Computed values

1. oxygen vacancy in 1:3:2 amorphous In-Ga-Zn oxide (In:Ga:Zn cation ratio), simulation cell of 168 atoms, sample ID 5: HISS + transition-state theory with r2SCAN prefactors (remark: a learned potential made the glass; not checked against measurements) log10 of the diffusivity's Arrhenius prefactor in cm²/s (charge +2, 100 to 400 °C) -0.9
2. an O vacancy in amorphous In-Ga-Zn oxide (In:Ga:Zn = 4:1:1), 174-atom sample no. 5: r2SCAN + transition-state theory (remark: a learned potential made the glass; not checked against measurements; a lower path may be missing) log10 of the diffusivity's Arrhenius prefactor in cm²/s (charge +2, 100 to 400 °C) 0.2